First-principles data

* (0 0 1) Pb₃SeTe₂ surface (Immm), t_film = 13.4 Å: PET-OMAD-S (machine-learned potential) specific surface energy 0.31 J m⁻²